{"compound": "Sc4IrPt2Zn", "space_group": "R-3m, rhombohedral", "system": "neutral scandium monovacancy (8-fold site), 32-atom supercell, referenced to the pure elements", "method": "r2SCAN+SOC", "remark": "doubtful: it includes the strain energy of another functional's geometry", "formation energy [eV]": 1.73}
{"compound": "Rb3NaW2O8", "space_group": "P-3m1, trigonal", "system": "chlorine-for-oxygen substitution (2-fold site), 1 out of 24", "method": "r2SCAN+rVV10", "remark": "doubtful: differences from other cells or methods may come from unequal k-meshes, smearings or other settings", "largest spin moment on one atom [μB]": 0.273}
{"compound": "YInSe2", "space_group": "R3m, rhombohedral", "method": "r²SCAN", "bulk modulus [GPa]": 38}
{"compound": "ordered Hg0.5Mg0.5Te", "space_group": "R3m, rhombohedral", "method": "GGA-PBEsol", "theoretical band gap [eV]": 0.24}